Formula & Space group & Case & Method & Result & experiment \\
\hline
hexagonal GST-147 & P-3m1, #164 & - & HSE06 & calculated energy gap 0.5 eV & GeSb4Te7 (amorphous): optical gap 0.5 eV (film, optical transmission) \\
In2Te2S & R3m & - & HSE06 & calculated Eg^dir 1.35 eV & - \\
Au2SiSe3 & P21/c & - & r2SCAN & volume per atom 26 A^3/atom & - \\
orthorhombic Mn2FeSn3 & Cmmm, #65 & (010) surface plane & r2SCAN & surface formation energy 1.1 J m⁻² & - \\
hexagonal Y2Rh12Ge7 & P-6, #174 & - & r2SCAN & volume per atom 16 A^3/atom & - \\
tetragonal chromium oxide trifluoride & P41, #76 & - & r²SCAN+U & density 3.53 g/cm3; decomposition energy (negative if stable) 165 meV/atom & - \\
rhombohedral Al2CS & R-3m, #166 & - & diffusion Monte Carlo on cohesion (with LDA's fixed nodes) & DMC cohesive energy 5.15 eV per atom & - \\
monoclinic Ag6Ga5 & Cm, #8 & (401) surface plane & r2SCAN & surface formation energy 0.6 J m⁻² & - \\
tetragonal Ba2CaSbO5F & I4mm, #107 & (211) surface plane & r2SCAN & surface formation energy 1.0 J m⁻² & - \\
orthorhombic Na4Al3Si3O12(OCN) & Ccc2, #37 & - & r2SCAN & bulk modulus 62 GPa & - \\
tetragonal Sm2CoGa8 & P4/mmm, #123 & (113) surface plane, ISPIN = 1 & r2SCAN & surface formation energy 1.1 J m⁻² & - \\
HgZn2Te3 & Cc & - & G0W0 with spin-orbit coupling & calculated energy gap 1.3 eV & - \\
orthorhombic Ca3Ag4Al7 & Immm, #71 & - & r2SCAN & bulk modulus 68 GPa & - \\
TlBiSe2 & R-3m & - & r²SCAN+rVV10 & shear modulus G 23 GPa; Young's modulus 58 GPa & - \\
Mg14InBi & P-6m2 & - & r2SCAN & volume per atom 23 A^3/atom & - \\
monoclinic Rb4U3O8(AsO4)2 & P21/m, #11 & - & HSE06 & calculated Eg^dir 4.05 eV & - \\